Simulation summary

When Ti3Al4C6 (R-3m) is calculated with r2SCAN, the wavelength (dip in reflectance) is 560 nm and the reflectance (dip in reflectance) is 28 %.